H2O adsorbed on a full inhibitor layer of methanesulfonic acid (bound by MeSO3H + OH* → CH3SO3* + H2O; 3.4 per nm²) on OH-terminated amorphous SiO₂ (4.1 OH nm⁻²) (surface cell area 1.45 nm²) was studied in HSE06-D3(BJ)//r²SCAN+rVV10 (remark: r2SCAN+rVV10 missed its lab check on layers' densities and losses; one patch of a glass that a learned potential made; the slab has a lower form), where its molecular adsorption energy (negative if bound) equals -0.57 eV.

Bis(cyclopentadienyl)ruthenium adsorbed on a full inhibitor layer of butanethiol (bound by BuSH → C4H9S* + ½ H2; 5.7 per nm²) on pristine Ru(0001) (surface cell area 1.57 nm²) was studied in optB88-vdW//r²SCAN+rVV10 (remark: not checked against measurements), where its molecular adsorption energy (negative if bound) equals -0.76 eV.

Trimethylindium adsorbed on bare Mo(110) (1.12 nm² cell) was studied in RPBE//r²SCAN+rVV10 (remark: not checked against measurements), where its molecular adsorption energy (negative if bound) equals 0.38 eV.

Within r²SCAN+rVV10, HfCl4 adsorbed on a full inhibitor layer of butylphosphonic acid (bound by BuPO3H2 → PC4H10O3* + ½ H2; 5.6 per nm²) on clean TiN(100) (surface cell area 1.78 nm²) (remark: not checked against measurements; its electronic state is in doubt) is found to have a molecular adsorption energy (negative if bound) of -0.32 eV.

Within ωB97M-V//r²SCAN+rVV10, HfCl4 adsorbed on a full inhibitor layer of bis(dimethylamino)dimethylsilane (bound by SiMe2(NMe2)2 + H* → SiC4H12N* + C2H7N; 2.0 per nm²) on β-Si₃N₄(0001) with mixed OH/NH termination (6.0 and 6.0 groups per nm², respectively) (surface cell area 1.50 nm²) (remark: not checked against measurements; the slab has a lower form) is found to have a molecular adsorption energy (negative if bound) of -0.96 eV.

Bis(tert-butylimido)bis(dimethylamido)molybdenum adsorbed on a full inhibitor layer of bis(dimethylamino)dimethylsilane (bound by SiMe2(NMe2)2 → SiC4H12N* + C2H6N*; 1.3 per nm²), less one molecule per cell, on pristine W(110) (surface cell area 1.48 nm²) was studied in rev-vdW-DF2//r²SCAN+rVV10 (remark: not checked against measurements), where its molecular adsorption energy (negative if bound) equals -0.92 eV.

Within rev-vdW-DF2//r²SCAN+rVV10, HfI4 adsorbed on amorphous MoO₃ with 4.1 OH/nm² (model of the native oxide on Mo) (surface cell area 1.46 nm²) (remark: not checked against measurements; includes a rearrangement of the surface; one patch of a glass that a learned potential made) is found to have a molecular adsorption energy (negative if bound) of -1.22 eV.

Tricarbonyl(cycloheptatriene)molybdenum adsorbed on a full inhibitor layer of butylphosphonic acid (bound by BuPO3H2 + OH* → PC4H10O3* + H2O; 5.4 per nm²), less one molecule per cell, on amorphous Al2O3 with 7.2 OH per nm² (1.11 nm² cell) was studied in rev-vdW-DF2//r²SCAN+rVV10 (remark: not checked against measurements; one patch of a glass that a learned potential made; the reference layer relaxed to a lower form; the slab has a lower form), where its molecular adsorption energy (negative if bound) equals -0.68 eV.